{"formula": "Nb₄CuGa", "sg": "I422, #97", "xc": "MS2", "remark": "doubtful: it includes the strain energy of another functional's geometry", "energy of formation [eV/atom]": -0.1}
{"formula": "TiTaMo₂O₆", "sg": "R3, #146", "xc": "WC", "remark": "doubtful: it includes the strain energy of another functional's geometry", "energy of formation [eV/atom]": -2.3}